- C16H10HgN4O2 in No. 2: LDA harmonic mean of the directional hole effective masses 1.688 mₑ